Calculated properties

AMSET in r2SCAN with spin-orbit coupling run on K2TlTaTe4 in I-42m, temperature: 300, carriers: holes, doping: 19 finished: Seebeck coefficient with 10¹⁹ holes per cm³ at 300 K by AMSET = 330 μV/K